{"compound": "indium gallium oxide (amorphous, 1 In per 1 Ga)", "system": "In atom (with a share of the trapped electrons; neighbours O at 2.12, 2.14 and 2.16 Å; H at 2.11 Å; nearest metal In at 2.83 Å; 2.11 Å from the defect) at an O vacancy holding one H (charge -1; as H on metal; the missing O was bonded to 2 In and 1 Ga; nearest metals Ga at 1.7 Å, In at 2.3 Å, In at 2.4 Å, Ga at 3.1 Å and In at 3.2 Å)", "method": "LAK on r2SCAN geometries", "remark": "such values missed their lab check, which had only other elements; a learned potential made the glass; metals trap two of the electrons, and in HSE06 such forms are almost never as stable as charge +1; the sign means little, as η is near 1", "C_Q(¹¹⁵In) [MHz]": -278, "asymmetry parameter of the nuclear quadrupole interaction": 0.96}
{"compound": "amorphous In-Ga-Zn-O (In:Ga:Zn = 3:1:1)", "system": "In atom (bonded to 6 O at 2.05 to 2.47 Å), melt-quench model no. 1, without defects", "method": "HSE06 on r2SCAN geometries", "remark": "such values missed their lab check, which had only other elements; a learned potential made the glass", "C_Q(¹¹⁵In) [MHz]": 304}
{"compound": "amorphous InGaZnO4 cooled from the melt at 270 K/ps", "system": "In atom (bonded to 5 O and 1 H; to 6 O without the defect; 2.02 Å from the defect) at an O vacancy holding one H (charge -1; as H on metal; the missing O was bonded to 2 In and 1 Ga; nearest metals Zn at 1.5 Å, In at 1.9 Å, Zn at 2.1 Å, Zn at 2.6 Å and Ga at 3.0 Å)", "method": "HSE06 on r2SCAN geometries", "remark": "such values missed their lab check, which had only other elements; a learned potential made the glass; metals trap two of the electrons, and in HSE06 such forms are almost never as stable as charge +1; includes a lasting rearrangement of the glass", "C_Q(¹¹⁵In) [MHz]": 202}
{"compound": "amorphous In-Ga-Zn-O (In:Ga:Zn = 1:1:2)", "system": "In atom (bonded to 5 O and 1 H; to 5 O without the defect; 2.06 Å from the defect) at an O vacancy holding one H (charge -1; as H on metal; the missing O was bonded to 1 In, 1 Ga and 2 Zn; nearest metals Zn at 2.0 Å, Ga at 2.0 Å, In at 2.1 Å, Zn at 2.3 Å and Zn at 3.4 Å)", "method": "LAK on r2SCAN geometries", "remark": "such values missed their lab check, which had only other elements; a learned potential made the glass; it may ionize in a larger cell; metals trap two of the electrons, and in HSE06 such forms are almost never as stable as charge +1", "C_Q(¹¹⁵In) [MHz]": -207}
{"compound": "amorphous In2O3", "system": "In atom (bonded to 5 O; 3.90 Å from the defect) at an O vacancy holding two H (charge +2; as one H on metal and a hydroxyl; the missing O was bonded to 4 In; nearest metals In at 2.0 Å, In at 2.3 Å, In at 2.4 Å, In at 3.0 Å and In at 3.7 Å)", "method": "LAK on r2SCAN geometries", "remark": "such values missed their lab check, which had only other elements; a learned potential made the glass; the sign means little, as η is near 1", "C_Q(¹¹⁵In) [MHz]": -133}
{"compound": "indium gallium oxide (amorphous, 3 In per 1 Ga)", "system": "In atom (neighbours O at 2.13, 2.16, 2.17, 2.19 and 2.34 Å; H at 1.89 Å; nearest metal Ga at 3.24 Å; 1.89 Å from the defect) at interstitial H (charge -1; as H on metal; nearest metals In at 1.9 Å, In at 2.0 Å, Ga at 2.8 Å, Ga at 3.2 Å and In at 3.4 Å)", "method": "r²SCAN", "remark": "such values missed their lab check, which had only other elements; a learned potential made the glass; usually not the lowest form at this charge", "C_Q(¹¹⁵In) [MHz]": 159, "asymmetry parameter of the nuclear quadrupole interaction": 0.49}
{"compound": "amorphous In-Ga-Zn-O (In:Ga:Zn = 1:2:1)", "system": "In atom (bonded to 5 O at 2.05 to 2.21 Å), melt-quench model no. 4, without defects", "method": "LAK on r2SCAN geometries", "remark": "such values missed their lab check, which had only other elements; a learned potential made the glass", "C_Q(¹¹⁵In) [MHz]": 327}
{"compound": "indium zinc oxide (amorphous, 5 In per 1 Zn)", "system": "In atom (bonded to 6 O at 2.12 to 2.39 Å), melt-quench model no. 2, without defects", "method": "LAK on r2SCAN geometries", "remark": "such values missed their lab check, which had only other elements; a learned potential made the glass", "C_Q(¹¹⁵In) [MHz]": 221}